Simulation summary

* Mg2PdPt3Si4 in P-4m2: r2SCAN mean Bader basin volume (Mg) 6.4 Å³, mean Bader basin volume (Pd) 18.2 Å³, mean Bader basin volume (Pt) 26.8 Å³, mean Bader basin volume (Si) 12.6 Å³
* Cu2NiPS4 in I-4: r2SCAN mean Bader basin volume (Cu) 13.3 Å³, mean Bader basin volume (Ni) 12.8 Å³, mean Bader basin volume (P) 12.1 Å³, mean Bader basin volume (S) 21.0 Å³
* CrNi5Pt2 in Pbam: r2SCAN mean Bader basin volume (Cr) 9.5 Å³, mean Bader basin volume (Ni) 10.6 Å³, mean Bader basin volume (Pt) 17.2 Å³
* AgTa3O8 in Ibam: r2SCAN mean Bader basin volume (Ag) 17.6 Å³, mean Bader basin volume (Ta) 8.7 Å³, mean Bader basin volume (O) 11.2 Å³
* C20H12F4N2 in P2_1/c: r2SCAN+rVV10 mean Bader basin volume (C) 9.9 Å³, mean Bader basin volume (H) 6.1 Å³, mean Bader basin volume (N) 15.3 Å³, mean Bader basin volume (F) 15.1 Å³
* C7H9Cl4Hg2NO in P-1: r2SCAN+rVV10 mean Bader basin volume (N) 13.0 Å³, mean Bader basin volume (H) 5.7 Å³, mean Bader basin volume (Hg) 21.5 Å³, mean Bader basin volume (C) 9.8 Å³, mean Bader basin volume (O) 15.8 Å³, mean Bader basin volume (Cl) 30.3 Å³
* TaNbSe4 in C2/m: r2SCAN+rVV10 mean Bader basin volume (Ta) 13.5 Å³, mean Bader basin volume (Nb) 13.4 Å³, mean Bader basin volume (Se) 26.4 Å³
* Y4NiCu3 in Pmm2: r2SCAN mean Bader basin volume (Y) 17.5 Å³, mean Bader basin volume (Ni) 24.7 Å³, mean Bader basin volume (Cu) 24.7 Å³
* LaYAl in I4mm: r2SCAN mean Bader basin volume (La) 30.7 Å³, mean Bader basin volume (Y) 25.5 Å³, mean Bader basin volume (Al) 31.8 Å³
* Mn2Pd3Pt in Cmmm: r2SCAN mean Bader basin volume (Mn) 11.1 Å³, mean Bader basin volume (Pd) 16.3 Å³, mean Bader basin volume (Pt) 18.2 Å³
* NaLiTiN2 in C2/m: r2SCAN mean Bader basin volume (Na) 9.7 Å³, mean Bader basin volume (Li) 2.8 Å³, mean Bader basin volume (Ti) 9.4 Å³, mean Bader basin volume (N) 20.7 Å³
* Rb2TlNp2O7 in P-1: r2SCAN+U mean Bader basin volume (Rb) 26.0 Å³, mean Bader basin volume (Tl) 25.1 Å³, mean Bader basin volume (Np) 14.6 Å³, mean Bader basin volume (O) 15.1 Å³
* C15H12N4O2 in P-1: r2SCAN+rVV10 mean Bader basin volume (C) 9.5 Å³, mean Bader basin volume (H) 6.5 Å³, mean Bader basin volume (O) 16.3 Å³, mean Bader basin volume (N) 10.8 Å³
* CaIrZnIn in Cmc2_1: r2SCAN mean Bader basin volume (Ca) 13.9 Å³, mean Bader basin volume (Ir) 27.1 Å³, mean Bader basin volume (Zn) 17.7 Å³, mean Bader basin volume (In) 23.7 Å³
* Ba3RhAu in P21/m: r2SCAN mean Bader basin volume (Ba) 35.0 Å³, mean Bader basin volume (Rh) 31.4 Å³, mean Bader basin volume (Au) 47.3 Å³
* Nb6MoPt in Pm-3: r2SCAN mean Bader basin volume (Nb) 15.9 Å³, mean Bader basin volume (Mo) 20.6 Å³, mean Bader basin volume (Pt) 23.9 Å³
* Sr3In2Sn3 in Cmcm: r2SCAN mean Bader basin volume (Sr) 22.3 Å³, mean Bader basin volume (In) 31.6 Å³, mean Bader basin volume (Sn) 41.4 Å³
* Zr3IrZn2 in P-3m1: r2SCAN mean Bader basin volume (Zr) 15.0 Å³, mean Bader basin volume (Ir) 27.3 Å³, mean Bader basin volume (Zn) 18.3 Å³
* Y3AuC2 in P6_3/mmc: r2SCAN mean Bader basin volume (Y) 14.8 Å³, mean Bader basin volume (Au) 31.3 Å³, mean Bader basin volume (C) 20.4 Å³
* V2Pt9Au in P4/mmm: r2SCAN mean Bader basin volume (V) 9.0 Å³, mean Bader basin volume (Pt) 16.4 Å³, mean Bader basin volume (Au) 16.0 Å³
* CsBiHg2Br8 in P-1: r2SCAN+rVV10 mean Bader basin volume (Cs) 40.0 Å³, mean Bader basin volume (Bi) 21.8 Å³, mean Bader basin volume (Hg) 23.7 Å³, mean Bader basin volume (Br) 37.7 Å³
* RbCdGeAs2 in P-1: r2SCAN+rVV10 mean Bader basin volume (Rb) 28.1 Å³, mean Bader basin volume (Cd) 22.3 Å³, mean Bader basin volume (Ge) 19.0 Å³, mean Bader basin volume (As) 33.5 Å³
* AlTi2V2N3 in P6_3/mmc: r2SCAN mean Bader basin volume (Al) 17.4 Å³, mean Bader basin volume (Ti) 7.5 Å³, mean Bader basin volume (V) 10.9 Å³, mean Bader basin volume (N) 10.6 Å³
* ScAgZn11 in C2/m: r2SCAN mean Bader basin volume (Sc) 12.9 Å³, mean Bader basin volume (Ag) 18.1 Å³, mean Bader basin volume (Zn) 15.0 Å³